Simulation summary

When an isolated pair of neutral Hf and Hg atoms (lowest electronic state found, relative to the separate atoms) is calculated with scalar-relativistic LDA (remark: not checked against measurements; lacks spin-orbit coupling, which matters here), the interaction energy (1.8 Å apart) is 9.781 eV, the interaction energy (2 Å apart) is 3.633 eV, the interaction energy (2.2 Å apart) is 0.864 eV, the interaction energy (2.4 Å apart) is -0.304 eV, the interaction energy (2.6 Å apart) is -0.714 eV and the interaction energy (2.8 Å apart) is -0.777 eV.